| compound | symmetry | theory | density of states at the Fermi level [per eV per atom] |
|---|---|---|---|
| Ge$_4$MgNi$_3$Y$_2$ | P-4m2 | DFT (r2SCAN) | 0.36 |
| Bi$_2$CaO$_8$Ta | Cmmm | DFT (r2SCAN) | 0.15 |
| CaLaRh4Ge4 | P4/mmm | DFT (r2SCAN) | 0.45 |
| NSb$_2$Sc$_4$ | I4/mmm | DFT (r2SCAN) | 0.76 |
| B$_2$Cr$_2$Ir | Immm | DFT (r2SCAN) | 0.46 |
| NiPt$_6$Zn | P4/mmm | DFT (r2SCAN) | 1.10 |
| BaCaPd$_2$ | Amm2 | DFT (r2SCAN) | 0.18 |
| MgAu2Ga3 | Immm | DFT (r2SCAN) | 0.26 |
| Mn$_2$Te$_4$Ti | C2/m | DFT (r2SCAN) | 0.35 |
| Mo$_5$W | Cmmm | DFT (r2SCAN) | 0.50 |
| Cu$_3$NbZn$_2$ | P4/mmm | DFT (r2SCAN) | 0.41 |
| C$_2$GaHf$_4$P | P-6m2 | DFT (r2SCAN) | 0.31 |